DFT results

With r2SCAN meta-GGA, we obtain for the hydrogen interstitial in LiCuMg2Te3 in Cmcm, #63 a binding energy for single-H insertion of -0.74 eV, an excess volume of the cell with one added H atom over the pristine cell of -1.9 Å³ and a change in total magnetic moment of the cell on adding one H atom of 1 Bohr magnetons.
Calculations on the hydrogen interstitial in Ni3GaSn2 in P6/mmm, #191 with r2SCAN meta-GGA yield a binding energy for single-H insertion of -0.29 eV, an excess volume of the cell with one added H atom over the pristine cell of 0.4 Å³ and a change in total magnetic moment of the cell on adding one H atom of 0.00 Bohr magnetons.
Calculations on the hydrogen interstitial in Ni6RuPt5 in Pmmm, #47 with r2SCAN meta-GGA yield a binding energy for single-H insertion of -0.18 eV, an excess volume of the cell with one added H atom over the pristine cell of 1.5 Å³, a change in total magnetic moment of the cell on adding one H atom of -0.77 Bohr magnetons and a total moment difference M_tot(host) − M_tot(host + one H atom) of 0.77 Bohr magnetons.
With r2SCAN meta-GGA, we obtain for the hydrogen interstitial in Co3NiSi8 in Pm-3m, #221 a binding energy for single-H insertion of -1.02 eV, an excess volume of the cell with one added H atom over the pristine cell of 2.6 Å³ and a change in total magnetic moment of the cell on adding one H atom of 0.00 Bohr magnetons.
Calculations on interstitial H in Sr3Ti14N21 in P3 with r2SCAN meta-GGA yield a binding energy for single-H insertion of 1.77 eV, an excess volume of the cell with one added H atom over the pristine cell of -0.4 Å³ and a change in total magnetic moment of the cell on adding one H atom of 0.00 Bohr magnetons.
Calculations on the hydrogen interstitial in MnP-type IrSi with r2SCAN meta-GGA (remark: in a cell of 16 atoms) yield a binding energy for single-H insertion of -0.58 eV and an excess volume of the cell with one added H atom over the pristine cell of 4.8 Å³.
With r2SCAN meta-GGA, we obtain for interstitial H in ScNiB2 in Cmcm a binding energy for single-H insertion of -0.42 eV, an excess volume of the cell with one added H atom over the pristine cell of 1.6 Å³ and a change in total magnetic moment of the cell on adding one H atom of 0.00 Bohr magnetons.
Calculations on the hydrogen interstitial in CaCeAlO4 in I4mm, #107 with r2SCAN+U (remark: may include the filling of a band) yield a binding energy for single-H insertion of -1.18 eV.
With r2SCAN meta-GGA, we obtain for interstitial H in NiPd5Pt2 in P4/mmm a binding energy for single-H insertion of 0.06 eV, an excess volume of the cell with one added H atom over the pristine cell of 3.7 Å³, a change in total magnetic moment of the cell on adding one H atom of -0.75 Bohr magnetons and a total moment difference M_tot(host) − M_tot(host + one H atom) of 0.75 Bohr magnetons.
With r2SCAN meta-GGA, we obtain for the hydrogen interstitial in Ni3Sn in Pmmn, #59 a binding energy for single-H insertion of -0.16 eV, an excess volume of the cell with one added H atom over the pristine cell of 2.9 Å³ and a change in total magnetic moment of the cell on adding one H atom of 0.00 Bohr magnetons.
With r2SCAN meta-GGA, we obtain for the hydrogen interstitial in MgNi2O3 in Fm-3m, #225 a binding energy for single-H insertion of -2.10 eV, an excess volume of the cell with one added H atom over the pristine cell of 5.1 Å³ and a change in total magnetic moment of the cell on adding one H atom of 1 Bohr magnetons.
With r2SCAN+rVV10, we obtain for the hydrogen interstitial in CdSn4Te5 in Immm, #71 a binding energy for single-H insertion of -1.12 eV, an excess volume of the cell with one added H atom over the pristine cell of 13.3 Å³ and a change in total magnetic moment of the cell on adding one H atom of 0.00 Bohr magnetons.
Calculations on the hydrogen interstitial in TaW8Re4Si26 in I4/m, #87 with r2SCAN meta-GGA yield a binding energy for single-H insertion of -1.90 eV, an excess volume of the cell with one added H atom over the pristine cell of 3.8 Å³ and a change in total magnetic moment of the cell on adding one H atom of 0.00 Bohr magnetons.
With r2SCAN meta-GGA, we obtain for the hydrogen interstitial in BaBi3 in Pm-3m, #221 (remark: in a cell of 8 atoms) a binding energy for single-H insertion of -0.68 eV and an excess volume of the cell with one added H atom over the pristine cell of 9.0 Å³.
Calculations on the hydrogen interstitial in B2 CoAl with r2SCAN meta-GGA yield a binding energy for single-H insertion of -0.81 eV, an excess volume of the cell with one added H atom over the pristine cell of 3.7 Å³ and a change in total magnetic moment of the cell on adding one H atom of 0.00 Bohr magnetons.
With r2SCAN meta-GGA, we obtain for the hydrogen interstitial in Pr23Mg4Pt7 in P6_3mc, #186 (remark: 4f moments left out) a binding energy for single-H insertion of 0.84 eV, an excess volume of the cell with one added H atom over the pristine cell of 4.8 Å³ and a change in total magnetic moment of the cell on adding one H atom of -0.95 Bohr magnetons.
Calculations on the hydrogen interstitial in kyanite (Al2SiO5) in P-1, #2 with r2SCAN meta-GGA yield a binding energy for single-H insertion of -3.27 eV, an excess volume of the cell with one added H atom over the pristine cell of 2.9 Å³ and a change in total magnetic moment of the cell on adding one H atom of 1 Bohr magnetons.
Calculations on interstitial H in NiCu2Al3 in R3m with r2SCAN meta-GGA yield a binding energy for single-H insertion of -0.34 eV, an excess volume of the cell with one added H atom over the pristine cell of 2.3 Å³ and a change in total magnetic moment of the cell on adding one H atom of 0.00 Bohr magnetons.
Calculations on the hydrogen interstitial in hexagonal ReB2 in P6_3/mmc, #194 with r2SCAN meta-GGA yield a binding energy for single-H insertion of -1.09 eV, an excess volume of the cell with one added H atom over the pristine cell of 2.6 Å³ and a change in total magnetic moment of the cell on adding one H atom of 0.00 Bohr magnetons.
Calculations on interstitial H in MoSi in P4/nmm with r2SCAN meta-GGA yield a binding energy for single-H insertion of -0.41 eV, an excess volume of the cell with one added H atom over the pristine cell of 2.9 Å³ and a change in total magnetic moment of the cell on adding one H atom of 0.00 Bohr magnetons.
With DFT (PBEsol), we obtain for interstitial H in Sc6Ti21C26 in Fm-3m a binding energy for single-H insertion of 1.63 eV, an excess volume of the cell with one added H atom over the pristine cell of -0.6 Å³ and a change in total magnetic moment of the cell on adding one H atom of -0.93 Bohr magnetons.
With r2SCAN meta-GGA, we obtain for the hydrogen interstitial in LuCo2P2 in I4/mmm, #139 (remark: in a cell of 40 atoms) a binding energy for single-H insertion of -1.04 eV and an excess volume of the cell with one added H atom over the pristine cell of 3.8 Å³.
Calculations on the hydrogen interstitial in Fe2Ni3Al in C2/m, #12 with r2SCAN meta-GGA yield a binding energy for single-H insertion of -0.15 eV, an excess volume of the cell with one added H atom over the pristine cell of 1.5 Å³, a change in total magnetic moment of the cell on adding one H atom of -0.57 Bohr magnetons and a total moment difference M_tot(host) − M_tot(host + one H atom) of 0.57 Bohr magnetons.
Calculations on the hydrogen interstitial in Tc9Al10Ge8 in I4mm, #107 with r2SCAN meta-GGA yield a binding energy for single-H insertion of 0.02 eV, an excess volume of the cell with one added H atom over the pristine cell of 2.9 Å³ and a change in total magnetic moment of the cell on adding one H atom of 0.00 Bohr magnetons.